DFT results

compound & case & method & remark & BE(Ti 2p3/2) relative to E$_{vac}$ of the surface prior to adsorption (single-line experimental calibration) [eV] \\
\hline
hydroxylated anatase TiO2(001), with 4.7 terminal OH per nm² & Ti atom (in I2Ti; bonded to 2 I, and to 2 O of the surface) of the adsorbed product of the step O-H* + O-TiI3* → (O)2TiI2* + HI (earlier: TiI4 binds at O-H and loses I as HI), coverage 0.78 per nm² & r²SCAN ΔSCF on r²SCAN+rVV10 geometries & its lab check passed, but had no case like this; the real surface's full reconstruction is left out; its calibration, in a metal, may not carry over; the product may have lower forms; less sure for a transition metal in a compound & 462.53 \\
bare α-Al2O3(0001) & Ti atom (bonded to 4 Br, and to 3 O of the surface) of intact adsorbed TiBr4, coverage 0.73 per nm² & r²SCAN ΔSCF on r²SCAN+rVV10 geometries & its lab check passed, but had no case like this; partly dissociated, with a bond stretched by over 18%; its calibration, in a metal, may not carry over; less sure, as electrons probably drifted into a level that the hole pulls down; less sure for a transition metal in a compound & 463.10 \\